- tetragonal SrTe3 (P-421m, no. 113), (100) surface plane, 15.5-Å-thick slab: PET-OMat-S (machine-learned potential) specific surface energy 0.01 J m-2
- tetragonal Ti4Rh5Al (P4/mmm, no. 123), (101) surface plane, 11.5-Å-thick slab: N12 (remark: doubtful: it includes the strain energy of another functional's geometry) specific surface energy 2.44 J m-2
- tetragonal BaPd2GeAs (I4/mmm, no. 139), (100) surface plane, 6.6-Å-thick slab: DFT (r2SCAN) specific surface energy 0.97 J m-2
- Zn2CdO3 (Cmc21), (110) surface, 10.1 Å film: PBEsol+D3 specific surface energy 1.43 J m-2
- Y2ScGe2 (P4/mbm), (101) surface, 9.1 Å film: hybrid DFT (HSE06) (remark: doubtful: it includes the strain energy of another functional's geometry) specific surface energy 1.60 J m-2
- rhombohedral Ru5Ni2 (R-3m, no. 166), (11-20) surface plane, 4.0-Å-thick slab: HSE03 (remark: doubtful: it includes the strain energy of another functional's geometry) specific surface energy 2.73 J m-2
- tetragonal IrPtNi2Al4 (I4mm, no. 107), (100) surface plane, 4.1-Å-thick slab: MACE-MPA-0 (machine-learned potential) specific surface energy 1.60 J m-2
- monoclinic BaMoO4 (P21/m, no. 11), (001) surface plane, 7.5-Å-thick slab: DFT (r2SCAN) specific surface energy 0.31 J m-2